Simulation summary

- monoclinic InGa3N3As in #8, P_N (next to 3 Ga and 1 In), sublattice concentration 1/12: DFT (r2SCAN) density of states within about 0.4 eV of the Fermi level 0.063 states/eV per atom
- La2ZnO2 in I4/mmm, S substituting for O, 1 in 10: DFT (r2SCAN) density of states within about 0.4 eV of the Fermi level 0.448 states/eV per atom
- NiAl2O4 in I41/amd, Ta substituting for Ni, 1 in 4: hybrid DFT (HSE06) density of states within about 0.4 eV of the Fermi level 0.000 states/eV per atom, net spin moment of the cell 3 μB, largest spin moment on one atom 1.445 μB
- SrCuAl2 in R-3m: DFT-LDA density of states within about 0.4 eV of the Fermi level 0.581 states/eV per atom
- orthorhombic FeCu2Al2In2 in #22: DFT (r2SCAN) density of states within about 0.4 eV of the Fermi level 0.296 states/eV per atom, spin polarisation near the Fermi level -28.27 %, largest spin moment on one atom 1.970 μB
- tetragonal TaMoN in #129: DFT (PBEsol) density of states within about 0.4 eV of the Fermi level 0.286 states/eV per atom
- monoclinic Fe3Al4 in #12, V_Fe^{0} (next to 7 Al and 5 Fe), 42 atoms per supercell: DFT (r2SCAN) density of states within about 0.4 eV of the Fermi level 0.428 states/eV per atom, spin polarisation near the Fermi level -32.82 %, net spin moment of the cell 31.98 μB, largest spin moment on one atom 2.364 μB
- tetragonal YFe2Ga2C in #123, Ga_Fe^{0}, 24 atoms per supercell: DFT (PBEsol) density of states within about 0.4 eV of the Fermi level 0.611 states/eV per atom